DFT results

Within PBEsol on r2SCAN+rVV10 geometries, a free-standing Hf₀.₅Zr₀.₅O₂ slab (parent phase: polar orthorhombic Pca21, orientation: (001), cation layers: 2) (2 F in place of one O at a substitution density of 2 per 26 Å² on each surface, polar axis [001], Hf and Zr occupying alternate planes, face polarity assigned from the original cut) (remark: not checked against measurements) is found to have a relative energy of the parent bulk polymorph, referenced to bulk monoclinic P21/c of 55.8 meV per cation. a free-standing (111) film of 5 cation layers cut from polar orthorhombic (Pca21) ZrO2 (polar axis c, with 2 × (O replaced by 2 F) on each face per 46 Å² cell) was studied in r2SCAN on r2SCAN+rVV10 geometries (remark: not checked against measurements), where its relative energy of the parent bulk polymorph, referenced to bulk monoclinic P21/c equals 50.0 meV per cation. a free-standing HfO₂ slab (parent phase: polar orthorhombic Pca21, orientation: (001), cation layers: 4) (polar c axis, 2 O replaced by 2 F apiece on each surface per 26 Å² cell, faces labeled by the as-cut polarization) was studied in PBEsol on r2SCAN+rVV10 geometries (remark: not checked against measurements), where its relative energy of the parent bulk polymorph, referenced to bulk monoclinic P21/c equals 60.0 meV per cation.